Relaxed structures from a DFT study of Co on Ge's site in Ge4Se3S (P-1)

They can include metastable forms and reference structures, such as a clean host or a free molecule. Learned potentials proposed many of the starting structures, and made any amorphous part.

A periodic cell (CoGe71S18Se54, charge -3, atomic moments summing to 1.9 μB), relaxed in r2SCAN+rVV10:
144
Lattice="7.2487 8.5952 -10.8559 7.1351 8.7137 10.8612 10.3895 -8.62 10.8881" pbc="T T T"
S 5.571 6.309 -7.022
Se 8.013 9.129 -6.982
Ge 7.996 6.588 -6.731
Ge 7.527 4.648 -4.104
Ge 13.436 4.62 -4.09
Ge 10.006 7.625 -4.113
Ge 12.308 10.436 -4.123
S 6.601 7.881 -3.944
Se 4.2 4.998 -3.848
Se 10.064 5.062 -3.842
S 12.4 8 -3.79
Se 9.449 7.998 -1.662
Se 4.702 2.166 -1.611
Se 10.575 2.18 -1.618
Se 7.122 5.086 -1.62
Se 12.993 5.084 -1.609
Ge 6.909 7.687 -1.588
Se 11.848 10.872 -1.646
Ge 9.275 10.548 -1.527
Ge 11.743 13.408 -1.457
Ge 8.04 1.849 -1.422
Ge 13.924 1.828 -1.368
Ge 2.175 1.854 -1.397
Ge 12.839 7.636 -1.43
Ge 4.622 4.71 -1.344
Ge 10.476 4.715 -1.346
Ge 6.086 1.044 1.357
Ge 17.791 1.095 1.438
Ge 10.883 6.807 1.384
Ge 16.78 6.826 1.438
Ge 15.699 12.555 1.357
Ge 11.97 1.006 1.46
Ge 8.537 3.884 1.451
Ge 13.342 9.644 1.453
Se 3.572 0.707 1.645
Se 9.414 0.675 1.581
Se 6.011 3.577 1.64
Ge 14.474 3.842 1.625
Se 8.366 6.44 1.631
Se 14.257 6.41 1.646
Se 10.801 9.346 1.638
Se 16.644 9.404 1.566
Se 13.173 12.188 1.625
Se 15.57 15.103 1.624
Se 11.905 3.555 1.658
Se 15.369 0.725 1.983
Se 17.708 3.505 2.085
S 4.136 -2.197 3.785
S 9.975 -2.244 3.806
Se 6.503 0.7 3.846
S 3.132 3.546 3.845
S 8.985 3.51 3.808
Se 5.399 6.495 3.843
S 7.868 9.334 3.756
S 13.805 9.267 3.808
Se 10.197 12.246 3.843
Se 16.093 12.218 3.834
Se 12.219 0.711 3.933
Se 11.296 6.458 3.872
Se 17.082 6.69 3.901
S 14.698 3.675 4.025
Ge 6.525 -1.831 4.113
Ge 9.099 1.071 4.087
Ge 5.495 3.937 4.135
Ge 11.375 3.889 4.13
Ge 7.92 6.913 4.105
Ge 13.847 6.852 4.118
Ge 16.231 9.547 4.082
Ge 10.251 9.699 4.11
Ge 12.74 12.616 4.112
Ge 12.35 -1.768 4.194
Ge 3.251 1.103 4.173
Ge 19.546 6.978 4.182
Ge 15.13 1.416 4.633
Ge 17.071 3.561 4.856
Co 17.188 1.368 5.86
Ge 19.333 4.741 6.649
Ge 14.646 -1.041 6.675
Ge 10.983 1.79 6.7
Ge 13.435 4.769 6.733
Ge 15.764 7.566 6.731
Ge 12.073 -3.983 6.786
Ge 8.668 -1.011 6.752
Ge 7.556 4.788 6.755
Ge 9.899 7.587 6.754
Ge 21.662 7.552 6.778
Ge 12.372 10.547 6.759
Ge 18.247 10.541 6.764
Se 19.37 2.212 6.864
Se 7.6 2.237 7.007
Se 12.421 7.988 7.033
Se 18.304 7.991 7.041
Se 8.715 -3.568 7.053
S 11.048 -0.644 7.085
Se 13.47 2.22 7.056
S 21.778 5.147 7.066
S 9.952 5.169 7.077
S 15.813 5.168 7.092
S 14.749 10.921 7.076
S 20.639 10.913 7.115
Se 16.43 2.222 8.922
Se 14.062 -0.68 9.197
Se 8.118 -0.645 9.227
Se 10.526 2.253 9.209
Se 7.039 5.127 9.246
Se 12.911 5.113 9.237
Se 18.807 5.069 9.196
Se 15.341 8.017 9.226
Se 9.209 -6.43 9.306
Se 11.636 -3.535 9.291
Se 9.46 8.026 9.255
Se 21.222 8.002 9.289
Ge 10.388 4.785 9.443
Ge 11.543 -0.976 9.453
Ge 8.02 1.899 9.501
Ge 14.06 1.853 9.55
Ge 16.3 4.638 9.467
Ge 12.836 7.641 9.534
Ge 18.704 7.586 9.542
Ge 6.944 7.664 9.531
Ge 9.122 -3.884 9.569
Ge 15.325 -1.81 12.23
Ge 14.303 3.994 12.193
Ge 20.194 4.02 12.234
Ge 11.929 1.119 12.266
Ge 17.822 1.07 12.257
Ge 16.718 6.845 12.285
Ge 10.838 6.884 12.278
Ge 12.893 -4.724 12.411
Ge 22.621 6.946 12.408
Se 15.293 0.743 12.486
Se 17.674 3.616 12.486
Se 11.792 3.662 12.468
Se 14.192 6.521 12.481
Se 12.817 -2.153 12.555
Se 20.089 6.547 12.568
S 12.377 0.811 14.654
Se 14.708 3.653 14.71
Ge 14.758 1.109 14.976
Ge 11.325 4.082 14.965
Ge 17.225 4.064 14.978
Ge 16.871 1.947 17.67
Se 16.939 -0.605 17.906
S 19.255 2.306 17.972

A periodic cell (CoGe31S8Se24, charge +1, atomic moments summing to 2 μB), relaxed in r2SCAN+rVV10 with forces of up to 0.21 eV/Å left:
64
Lattice="-11.7588 0.0165 -0.0215 3.5389 -2.9523 -10.8487 -3.7098 -11.5476 0.0072" pbc="T T T"
Ge -5.905 -13.422 -9.505
Ge -1.08 -7.685 -9.505
Ge -6.964 -7.615 -9.541
Ge -11.802 -13.388 -9.448
Ge -9.338 -10.572 -9.445
Ge -3.454 -10.557 -9.44
Ge -4.505 -4.779 -9.427
Ge 1.377 -4.796 -9.425
Se -9.459 -8.029 -9.258
Se -8.415 -13.802 -9.222
Se -5.978 -10.894 -9.23
Se -3.588 -8.024 -9.229
Se -7.023 -5.081 -9.232
Se -1.135 -5.15 -9.211
Se -2.516 -13.804 -9.144
Se -0.103 -10.889 -9.121
S -8.871 -10.892 -7.075
S -9.953 -5.162 -7.069
S -4.071 -5.139 -7.061
S -3.055 -10.897 -7.047
Se -6.536 -7.962 -7.038
Se -0.662 -7.994 -6.986
Se -1.764 -2.206 -6.993
Se -7.648 -2.195 -6.861
Ge -8.787 -13.29 -6.69
Ge -2.983 -13.298 -6.662
Ge -6.478 -10.508 -6.738
Ge -9.882 -7.586 -6.74
Ge -4.011 -7.553 -6.731
Ge -7.586 -4.792 -6.693
Ge -1.683 -4.76 -6.73
Ge -0.685 -10.51 -6.64
Co -8.506 -1.537 -4.503
Ge -10.162 -9.734 -4.196
Ge -11.25 -3.989 -4.239
Ge -6.877 -12.638 -4.06
Ge -4.427 -9.659 -4.091
Ge -7.896 -6.903 -4.123
Ge -2.074 -6.848 -4.128
Ge -5.426 -3.925 -4.104
Se -9.995 -12.263 -3.923
Se -4.361 -12.216 -3.908
S -2.026 -9.246 -3.865
Se -11.294 -6.509 -3.887
S -8.864 -3.739 -3.935
S -7.805 -9.323 -3.79
Se -5.384 -6.468 -3.819
S -3.057 -3.512 -3.786
Se -9.368 -0.695 -2.329
Se -10.768 -9.35 -1.708
Se -11.801 -3.553 -1.738
Ge -13.246 -9.814 -1.608
Se -4.873 -9.328 -1.576
Se -8.352 -6.436 -1.62
Se -2.469 -6.434 -1.618
Se -5.982 -3.556 -1.628
Se -3.525 -0.657 -1.567
Ge -8.516 -3.884 -1.55
Ge 0.01 -1.052 -1.508
Ge -7.397 -9.663 -1.401
Ge -10.852 -6.814 -1.383
Ge -2.566 -3.881 -1.418
Ge -6.071 -1.027 -1.415
Ge -4.971 -6.793 -1.306

A periodic cell (CoGe71S18Se54, charge -1, atomic moments summing to 1.9 μB), relaxed in r2SCAN+rVV10:
144
Lattice="7.2487 8.5952 -10.8559 7.1351 8.7137 10.8612 10.3895 -8.62 10.8881" pbc="T T T"
S 5.532 6.326 -7.061
Se 7.977 9.184 -7.026
Ge 7.919 6.634 -6.687
Ge 7.535 4.642 -4.116
Ge 10.017 7.606 -4.134
Ge 12.322 10.412 -4.132
Se 10.067 5.044 -3.852
S 12.404 7.98 -3.806
Se 7.089 5.154 -1.657
Ge 6.888 7.753 -1.671
Se 9.442 7.984 -1.695
Se 11.842 10.856 -1.666
Se 4.715 2.174 -1.64
Se 10.586 2.166 -1.63
Se 12.984 5.079 -1.619
Ge 9.274 10.525 -1.545
Ge 11.751 13.382 -1.454
Ge 2.19 1.841 -1.435
Ge 13.934 1.822 -1.409
Ge 8.05 1.856 -1.423
Ge 4.609 4.73 -1.384
Ge 10.473 4.702 -1.361
Ge 12.847 7.626 -1.445
Ge 6.095 1.039 1.344
Ge 10.848 6.823 1.345
Ge 15.673 12.545 1.347
Ge 12.023 1.035 1.428
Ge 17.834 1.007 1.378
Ge 8.492 3.912 1.417
Ge 14.337 3.921 1.4
Ge 16.759 6.717 1.44
Ge 13.291 9.665 1.427
Se 5.97 3.581 1.636
Se 14.23 6.45 1.638
Se 8.343 6.454 1.603
Se 10.759 9.354 1.626
Se 13.154 12.203 1.613
Se 3.603 0.651 1.651
Se 9.519 0.66 1.678
Se 11.83 3.571 1.658
Se 16.669 9.257 1.697
Se 15.593 15.074 1.668
Se 15.377 0.661 1.822
Se 17.725 3.493 1.833
S 7.84 9.329 3.745
S 4.168 -2.248 3.805
S 10.059 -2.231 3.835
Se 6.516 0.702 3.843
S 3.093 3.54 3.793
S 8.932 3.556 3.793
S 14.699 3.615 3.794
Se 5.387 6.493 3.821
S 13.725 9.309 3.802
Se 10.177 12.245 3.821
Se 16.077 12.199 3.847
Se 12.467 0.712 3.946
Se 11.255 6.488 3.85
Se 17.15 6.343 3.958
Ge 6.551 -1.853 4.144
Ge 5.463 3.945 4.122
Ge 11.307 3.939 4.148
Ge 7.907 6.913 4.091
Ge 13.78 6.888 4.136
Ge 10.214 9.695 4.107
Ge 12.703 12.618 4.11
Ge 12.454 -1.86 4.184
Ge 3.227 1.119 4.163
Ge 9.027 1.135 4.154
Ge 19.684 6.826 4.178
Ge 16.111 9.657 4.166
Ge 14.984 1.274 4.304
Ge 17.033 3.761 4.306
Co 17.164 1.505 5.728
Ge 8.684 -1.012 6.746
Ge 14.611 -1.008 6.689
Ge 11 1.805 6.744
Ge 19.338 4.695 6.724
Ge 7.578 4.761 6.735
Ge 12.373 10.531 6.74
Ge 6.194 -3.986 6.754
Ge 12.074 -3.994 6.772
Ge 13.436 4.77 6.784
Ge 21.656 7.548 6.779
Ge 9.903 7.561 6.751
Ge 15.755 7.568 6.779
Ge 18.252 10.513 6.755
S 16.93 -0.624 6.856
Se 19.336 2.194 6.858
Se 8.717 -3.573 7.032
Se 14.586 -3.59 7.009
Se 7.609 2.213 7.013
Se 12.427 7.974 7.025
Se 18.298 7.968 7.043
S 11.06 -0.637 7.08
Se 13.485 2.225 7.065
S 9.966 5.136 7.074
S 21.73 5.133 7.071
S 15.801 5.173 7.11
S 14.75 10.92 7.073
S 20.642 10.898 7.088
Se 16.407 2.25 9.005
Se 8.133 -0.669 9.223
Se 14.059 -0.681 9.193
Se 10.523 2.238 9.236
Se 7.043 5.102 9.215
Se 18.817 5.061 9.214
Se 9.463 8.012 9.242
Se 9.221 -6.45 9.264
Se 11.632 -3.541 9.264
Se 12.913 5.113 9.264
Se 15.33 8.036 9.27
Se 21.221 7.999 9.274
Ge 11.534 -0.984 9.433
Ge 10.387 4.772 9.446
Ge 9.127 -3.906 9.528
Ge 8.021 1.873 9.5
Ge 16.28 4.67 9.482
Ge 6.955 7.638 9.5
Ge 18.707 7.589 9.528
Ge 12.826 7.653 9.529
Ge 14.026 1.872 9.558
Ge 15.349 -1.794 12.208
Ge 17.774 1.086 12.243
Ge 14.298 3.97 12.219
Ge 20.152 3.985 12.209
Ge 12.99 -4.735 12.336
Ge 11.941 1.028 12.322
Ge 10.871 6.823 12.304
Ge 16.758 6.834 12.324
Ge 22.623 6.842 12.345
Se 12.844 -2.191 12.521
Se 15.253 0.748 12.51
Se 11.791 3.575 12.505
Se 17.642 3.622 12.496
Se 14.223 6.513 12.528
Se 20.093 6.524 12.546
S 12.368 0.672 14.695
Se 14.702 3.636 14.725
Ge 14.753 1.076 15.007
Ge 11.352 4.033 14.991
Ge 17.232 4.051 15
Ge 16.886 1.918 17.629
Se 16.939 -0.634 17.89
S 19.267 2.288 17.946

A periodic cell (CoGe31S8Se24, charge -1, atomic moments summing to 1.9 μB), relaxed in r2SCAN+rVV10 with forces of up to 0.12 eV/Å left:
64
Lattice="-11.7588 0.0165 -0.0215 3.5389 -2.9523 -10.8487 -3.7098 -11.5476 0.0072" pbc="T T T"
Ge -11.737 -13.415 -9.507
Ge -5.899 -13.417 -9.525
Ge -1.071 -7.651 -9.515
Ge -6.965 -7.598 -9.545
Ge -4.55 -4.745 -9.472
Ge -3.413 -10.566 -9.421
Ge -9.306 -10.533 -9.446
Ge 1.365 -4.788 -9.438
Se -8.397 -13.767 -9.19
Se -2.488 -13.802 -9.215
Se -5.943 -10.89 -9.218
Se -0.062 -10.892 -9.186
Se -9.456 -7.996 -9.221
Se -3.568 -8.03 -9.226
Se -7.059 -5.083 -9.192
Se -1.157 -5.125 -9.22
S -8.856 -10.872 -7.064
S -2.978 -10.92 -7.052
S -9.97 -5.104 -7.067
S -4.067 -5.13 -7.085
Se -6.518 -7.958 -7.037
Se -0.647 -7.985 -7.004
Se -7.649 -2.151 -6.996
Se -1.734 -2.206 -7.019
Ge -2.921 -13.352 -6.708
Ge -8.829 -13.277 -6.657
Ge -12.346 -10.515 -6.706
Ge -6.471 -10.496 -6.728
Ge -9.892 -7.518 -6.705
Ge -4.004 -7.533 -6.725
Ge -7.598 -4.693 -6.664
Ge -1.687 -4.749 -6.721
Ge -6.768 -12.667 -4.157
Ge -11.291 -3.933 -4.166
Ge -10.236 -9.725 -4.146
Ge -4.332 -9.737 -4.131
Ge -7.927 -6.901 -4.128
Ge -2.026 -6.931 -4.139
Ge -5.435 -3.909 -4.133
Se -10.153 -12.233 -3.928
Se -11.274 -6.487 -3.852
Se -5.401 -6.464 -3.853
S -8.931 -3.602 -3.901
Se -4.236 -12.27 -3.816
S -7.846 -9.314 -3.812
S -1.962 -9.338 -3.768
S -3.042 -3.538 -3.808
Co -8.713 -1.381 -3.775
Se -10.763 -9.345 -1.652
Se -4.886 -9.32 -1.652
Se -11.828 -3.549 -1.662
Se -5.973 -3.547 -1.665
Se -3.518 -0.665 -1.671
Se -9.447 -0.636 -1.652
Se -8.333 -6.447 -1.635
Se -2.466 -6.429 -1.641
Ge -8.52 -3.874 -1.56
Ge -6.046 -1.001 -1.459
Ge -13.281 -9.696 -1.4
Ge -7.402 -9.679 -1.449
Ge -4.965 -6.795 -1.356
Ge -2.587 -3.89 -1.439
Ge -10.832 -6.821 -1.35
Ge -0.136 -1.039 -1.297

A periodic cell (CoGe71S18Se54, charge -1, atomic moments summing to 1.9 μB), relaxed in r2SCAN+rVV10:
144
Lattice="7.2487 8.5952 -10.8559 7.1351 8.7137 10.8612 10.3895 -8.62 10.8881" pbc="T T T"
S 5.489 6.382 -7.058
Ge 7.858 6.794 -6.656
Ge 10.34 9.758 -6.67
Ge 7.541 4.622 -4.092
Ge 13.434 4.622 -4.096
Ge 10.023 7.601 -4.119
Se 10.069 5.04 -3.847
S 12.413 7.977 -3.8
Se 9.492 7.947 -1.659
Se 4.706 2.156 -1.639
Se 10.578 2.169 -1.627
Se 7.127 5.059 -1.609
Se 12.99 5.077 -1.608
Ge 6.942 7.634 -1.558
Se 11.93 10.84 -1.628
Ge 9.385 10.497 -1.462
Ge 2.181 1.841 -1.42
Ge 8.048 1.832 -1.425
Ge 13.929 1.826 -1.404
Ge 4.625 4.697 -1.354
Ge 10.479 4.706 -1.355
Ge 12.846 7.621 -1.437
Ge 11.778 13.378 -1.437
Ge 6.051 1.045 1.367
Ge 11.953 1.038 1.393
Ge 17.828 1.029 1.416
Ge 8.5 3.91 1.441
Ge 10.861 6.82 1.361
Ge 16.742 6.805 1.39
Ge 13.299 9.678 1.449
Ge 15.659 12.605 1.369
Ge 14.383 3.901 1.459
Se 14.233 6.441 1.647
Se 8.353 6.452 1.616
Se 10.77 9.355 1.64
Se 13.152 12.219 1.636
Se 3.551 0.687 1.67
Se 9.447 0.671 1.651
Se 15.317 0.662 1.674
Se 5.971 3.583 1.656
Se 11.855 3.574 1.666
Se 17.727 3.57 1.709
Se 16.648 9.343 1.672
Se 15.551 15.135 1.702
S 4.141 -2.216 3.816
S 10.027 -2.229 3.823
S 8.94 3.546 3.81
S 14.804 3.545 3.823
S 3.049 3.58 3.801
Se 5.39 6.5 3.835
S 7.849 9.327 3.771
S 13.737 9.318 3.817
Se 10.176 12.255 3.837
Se 6.473 0.714 3.864
Se 12.366 0.705 3.895
Se 18.204 0.729 3.919
Se 11.277 6.48 3.86
Se 17.147 6.47 3.888
Se 16.069 12.261 3.863
Ge 9.002 1.121 4.142
Ge 5.433 3.948 4.135
Ge 7.916 6.907 4.107
Ge 13.801 6.892 4.141
Ge 10.228 9.702 4.122
Ge 12.697 12.669 4.125
Ge 12.412 -1.852 4.166
Ge 6.521 -1.839 4.153
Ge 14.896 1.116 4.18
Ge 11.323 3.928 4.151
Ge 17.184 3.914 4.201
Ge 19.674 6.879 4.16
Ge 16.12 9.705 4.154
Ge 8.685 -1.007 6.749
Ge 14.585 -1.033 6.739
Ge 5.103 1.814 6.745
Ge 11.042 1.79 6.729
Ge 13.482 4.734 6.744
Ge 7.59 4.768 6.739
Ge 12.377 10.52 6.739
Ge 12.076 -3.99 6.777
Ge 19.34 4.715 6.757
Ge 21.655 7.545 6.776
Ge 9.901 7.572 6.752
Ge 15.77 7.552 6.76
Ge 18.249 10.519 6.756
Se 8.713 -3.566 7.033
Se 14.594 -3.6 7.038
S 16.936 -0.731 6.995
Se 7.636 2.217 7.012
Se 19.399 2.203 6.965
Se 12.425 7.966 7.027
Se 18.298 7.967 7.034
S 11.069 -0.64 7.078
Co 17.116 1.512 7.096
Se 13.565 2.189 7.053
S 9.973 5.148 7.071
S 15.847 5.137 7.091
S 21.735 5.129 7.091
S 14.756 10.899 7.069
S 20.634 10.908 7.09
Se 9.211 -6.436 9.249
Se 8.131 -0.652 9.227
Se 14.039 -0.668 9.232
Se 10.559 2.241 9.22
Se 16.398 2.258 9.226
Se 7.057 5.123 9.222
Se 12.936 5.099 9.228
Se 18.804 5.09 9.24
Se 9.463 8.017 9.246
Se 11.631 -3.534 9.266
Se 15.341 8.005 9.257
Se 21.219 8.003 9.267
Ge 11.516 -0.986 9.445
Ge 10.409 4.771 9.44
Ge 9.124 -3.897 9.532
Ge 8.046 1.887 9.498
Ge 16.268 4.749 9.473
Ge 12.839 7.633 9.527
Ge 18.709 7.618 9.529
Ge 6.956 7.655 9.513
Ge 13.949 1.876 9.567
Ge 15.362 -1.786 12.221
Ge 14.286 3.987 12.226
Ge 20.154 3.977 12.222
Ge 12.998 -4.694 12.321
Ge 11.93 1.076 12.312
Ge 17.79 1.08 12.269
Ge 16.719 6.842 12.312
Ge 22.59 6.842 12.323
Ge 10.823 6.87 12.313
Se 12.86 -2.154 12.513
Se 15.268 0.75 12.53
Se 11.781 3.614 12.503
Se 17.648 3.614 12.513
Se 14.192 6.523 12.53
Se 20.063 6.511 12.534
S 12.365 0.713 14.687
Se 14.697 3.651 14.729
Ge 14.747 1.097 15.013
Ge 11.343 4.07 14.996
Ge 17.222 4.058 15.005
Ge 16.882 1.922 17.625
Se 16.932 -0.631 17.903
S 19.263 2.296 17.959

A periodic cell (CoGe31S8Se24, charge -1, atomic moments summing to 1.9 μB), relaxed in r2SCAN+rVV10 with forces of up to 0.12 eV/Å left:
64
Lattice="-11.7588 0.0165 -0.0215 3.5389 -2.9523 -10.8487 -3.7098 -11.5476 0.0072" pbc="T T T"
Ge -6.99 -7.592 -9.552
Ge -11.762 -13.412 -9.534
Ge -5.92 -13.415 -9.53
Ge -9.319 -10.527 -9.462
Ge -1.096 -7.645 -9.54
Ge 1.335 -4.788 -9.46
Ge -4.581 -4.733 -9.481
Ge -3.436 -10.564 -9.437
Se -8.417 -13.757 -9.184
Se -2.515 -13.803 -9.237
Se -5.961 -10.89 -9.217
Se -0.078 -10.885 -9.223
Se -9.48 -7.991 -9.233
Se -3.589 -8.03 -9.237
Se -7.087 -5.078 -9.186
Se -1.188 -5.121 -9.24
S -8.884 -10.86 -7.073
S -2.988 -10.925 -7.069
S -10.008 -5.094 -7.083
S -4.092 -5.128 -7.09
Se -6.543 -7.955 -7.044
Se -0.67 -7.983 -7.03
Se -1.745 -2.206 -7.027
Se -7.674 -2.143 -7.022
Ge -2.927 -13.359 -6.728
Ge -8.859 -13.265 -6.661
Ge -12.355 -10.518 -6.747
Ge -6.499 -10.488 -6.728
Ge -9.921 -7.509 -6.718
Ge -4.029 -7.53 -6.736
Ge -1.709 -4.752 -6.74
Ge -7.637 -4.679 -6.666
Ge -5.448 -3.922 -4.156
Ge -3.062 -1.142 -4.186
Ge -4.34 -9.75 -4.15
Ge -10.283 -9.724 -4.149
Ge -7.954 -6.904 -4.128
Ge -2.044 -6.944 -4.149
Ge 0.437 -3.952 -4.147
Se -10.197 -12.233 -3.937
Se -11.295 -6.491 -3.857
Se -5.42 -6.472 -3.873
S -8.96 -3.594 -3.92
Se -4.239 -12.281 -3.822
S -1.974 -9.353 -3.774
S -7.884 -9.32 -3.833
S -3.053 -3.558 -3.825
Co -8.748 -1.385 -3.664
Se -10.795 -9.341 -1.654
Se -4.914 -9.328 -1.675
Se -2.488 -6.433 -1.659
Se -11.85 -3.553 -1.662
Se -5.989 -3.551 -1.687
Se -3.543 -0.67 -1.697
Se -8.355 -6.448 -1.641
Ge -8.537 -3.859 -1.586
Se -9.484 -0.627 -1.563
Ge -7.431 -9.684 -1.473
Ge -2.61 -3.895 -1.451
Ge -6.065 -1.008 -1.476
Ge -13.314 -9.675 -1.4
Ge -10.849 -6.818 -1.351
Ge -4.991 -6.802 -1.373
Ge -0.185 -1.041 -1.289

A periodic cell (CoGe71S18Se54, charge -1, atomic moments summing to 1.9 μB), relaxed in r2SCAN+rVV10:
144
Lattice="7.2487 8.5952 -10.8559 7.1351 8.7137 10.8612 10.3895 -8.62 10.8881" pbc="T T T"
S 5.489 6.383 -7.057
Ge 7.857 6.8 -6.657
Ge 10.335 9.762 -6.669
Ge 7.541 4.622 -4.087
Ge 13.435 4.623 -4.094
Ge 10.028 7.597 -4.118
Se 10.07 5.038 -3.844
S 12.417 7.979 -3.796
Se 9.496 7.948 -1.659
Se 4.706 2.157 -1.637
Se 10.579 2.17 -1.626
Se 7.131 5.06 -1.604
Se 12.994 5.078 -1.606
Ge 6.944 7.641 -1.562
Se 11.933 10.84 -1.626
Ge 9.387 10.497 -1.462
Ge 2.182 1.842 -1.418
Ge 8.049 1.834 -1.422
Ge 13.932 1.828 -1.403
Ge 10.482 4.707 -1.352
Ge 12.85 7.621 -1.434
Ge 11.778 13.377 -1.433
Ge 4.63 4.698 -1.349
Ge 6.052 1.047 1.367
Ge 11.953 1.038 1.39
Ge 17.831 1.03 1.407
Ge 8.502 3.912 1.442
Ge 10.861 6.823 1.361
Ge 16.744 6.81 1.387
Ge 13.299 9.678 1.448
Ge 15.657 12.608 1.369
Ge 14.387 3.9 1.458
Se 14.236 6.44 1.647
Se 8.354 6.454 1.62
Se 10.77 9.357 1.643
Se 13.151 12.218 1.64
Se 3.551 0.691 1.669
Se 9.447 0.673 1.651
Se 15.319 0.66 1.664
Se 5.974 3.585 1.658
Se 11.859 3.575 1.665
Se 17.732 3.572 1.695
Se 16.648 9.346 1.673
Se 15.551 15.139 1.701
S 4.143 -2.216 3.816
S 10.028 -2.228 3.826
S 8.943 3.548 3.812
S 14.812 3.539 3.821
S 3.051 3.582 3.801
Se 5.395 6.5 3.84
S 7.852 9.326 3.78
S 13.736 9.318 3.816
Se 10.181 12.253 3.842
Se 6.476 0.718 3.866
Se 12.371 0.704 3.891
Se 18.203 0.732 3.911
Se 11.28 6.48 3.859
Se 17.152 6.47 3.885
Se 16.069 12.261 3.864
Ge 9.005 1.124 4.143
Ge 5.435 3.949 4.138
Ge 7.921 6.906 4.112
Ge 13.803 6.893 4.14
Ge 10.23 9.7 4.126
Ge 12.701 12.671 4.131
Ge 12.414 -1.852 4.167
Ge 6.523 -1.835 4.157
Ge 14.902 1.108 4.168
Ge 11.326 3.929 4.15
Ge 17.195 3.913 4.186
Ge 19.676 6.881 4.161
Ge 16.12 9.706 4.156
Ge 14.578 -1.031 6.746
Ge 5.106 1.816 6.746
Ge 11.048 1.789 6.733
Ge 13.489 4.73 6.75
Ge 7.59 4.77 6.74
Ge 12.378 10.52 6.741
Ge 12.076 -3.99 6.777
Ge 8.688 -1.005 6.75
Ge 19.332 4.719 6.767
Ge 15.773 7.546 6.762
Ge 21.654 7.546 6.778
Ge 9.9 7.573 6.753
Ge 18.25 10.52 6.757
Se 8.714 -3.564 7.036
Se 14.59 -3.597 7.044
S 16.931 -0.722 6.994
Se 7.637 2.219 7.014
Se 19.384 2.206 6.968
Se 12.424 7.966 7.029
Se 18.299 7.968 7.038
S 11.071 -0.64 7.083
Se 13.574 2.185 7.062
S 9.973 5.15 7.073
S 15.854 5.131 7.099
S 21.729 5.131 7.097
S 14.757 10.9 7.071
S 20.635 10.909 7.091
Co 17.102 1.517 7.164
Se 9.212 -6.435 9.249
Se 8.136 -0.651 9.229
Se 14.04 -0.669 9.242
Se 10.559 2.241 9.223
Se 7.055 5.123 9.224
Se 12.934 5.1 9.231
Se 9.463 8.019 9.247
Se 11.633 -3.536 9.269
Se 16.394 2.265 9.289
Se 18.801 5.091 9.252
Se 15.343 8.007 9.259
Se 21.221 8.005 9.269
Ge 10.407 4.772 9.442
Ge 9.125 -3.897 9.535
Ge 11.515 -0.99 9.451
Ge 8.046 1.887 9.501
Ge 16.264 4.763 9.487
Ge 12.84 7.635 9.529
Ge 18.711 7.621 9.534
Ge 6.956 7.656 9.515
Ge 13.936 1.875 9.581
Ge 15.365 -1.782 12.227
Ge 14.286 3.99 12.233
Ge 20.154 3.976 12.228
Ge 13.004 -4.692 12.319
Ge 11.93 1.081 12.315
Ge 17.788 1.084 12.279
Ge 16.716 6.844 12.315
Ge 22.591 6.838 12.323
Ge 10.824 6.872 12.312
Se 12.863 -2.152 12.514
Se 15.268 0.752 12.541
Se 11.782 3.618 12.508
Se 17.649 3.618 12.524
Se 14.19 6.524 12.534
Se 20.063 6.51 12.536
S 12.366 0.714 14.69
Se 14.698 3.651 14.736
Ge 14.747 1.098 15.025
Ge 11.343 4.072 15.002
Ge 17.223 4.06 15.017
Ge 16.884 1.921 17.626
Se 16.932 -0.631 17.904
S 19.265 2.297 17.961

A periodic cell (CoGe31S8Se24, charge -3, atomic moments summing to 1.9 μB), relaxed in r2SCAN+rVV10:
64
Lattice="-11.7588 0.0165 -0.0215 3.5389 -2.9523 -10.8487 -3.7098 -11.5476 0.0072" pbc="T T T"
Ge -11.86 -13.32 -9.7
Ge -9.409 -10.541 -9.52
Ge -6.99 -7.662 -9.534
Ge -4.574 -4.793 -9.47
Ge 1.281 -4.62 -9.484
Ge -5.851 -13.492 -9.39
Ge -1.028 -7.587 -9.378
Se -8.413 -13.81 -9.253
Se -2.54 -13.698 -9.257
Se -0.108 -10.868 -9.267
Se -1.237 -5.027 -9.251
Se -5.853 -10.937 -9.227
Ge -3.268 -10.697 -9.182
Se -3.507 -8.091 -9.222
Se -9.472 -8.006 -9.229
Se -7.095 -5.138 -9.224
Se -7.659 -2.116 -7.183
S -8.829 -10.931 -7.137
S -4.135 -5.188 -7.099
S -9.999 -5.012 -7.124
Se -6.51 -8.032 -7.043
Se -0.624 -7.903 -6.94
Se -1.884 -2.228 -6.938
Ge -8.816 -13.327 -6.759
S -3.045 -10.831 -6.791
Ge -6.459 -10.595 -6.777
Ge -4.004 -7.579 -6.777
Ge -9.963 -7.422 -6.714
Ge -1.749 -4.698 -6.742
Ge -7.661 -4.601 -6.729
Ge -2.667 -13.022 -5.811
Ge -12.6 -10.898 -5.702
Ge -1.903 -6.979 -4.464
Ge -4.36 -9.761 -4.255
Ge -3.127 -1.228 -4.313
Ge -5.488 -3.982 -4.162
Ge -10.196 -9.704 -4.129
Ge -7.878 -6.904 -4.147
Ge 0.436 -3.927 -4.126
Se -10.302 -12.206 -3.891
S -1.938 -9.411 -3.86
Se -11.212 -6.464 -3.895
S -9.003 -3.436 -3.88
Co -9.124 -1.062 -3.93
Se -4.29 -12.288 -3.791
S -7.811 -9.304 -3.781
Se -5.39 -6.483 -3.777
S -3.1 -3.599 -3.815
Se -2.412 -6.489 -1.783
Se -4.803 -9.416 -1.72
Se -8.367 -6.384 -1.658
Se -6.02 -3.523 -1.694
Se -3.544 -0.699 -1.749
Se -10.754 -9.306 -1.623
Ge -8.546 -3.839 -1.559
Se -11.848 -3.58 -1.618
Ge -6.067 -0.989 -1.451
Se -9.444 -0.622 -1.541
Ge -13.259 -9.676 -1.367
Ge -7.323 -9.746 -1.39
Ge -10.861 -6.777 -1.363
Ge -2.604 -3.982 -1.427
Ge -4.82 -6.917 -1.197
Ge -0.105 -1.068 -1.111
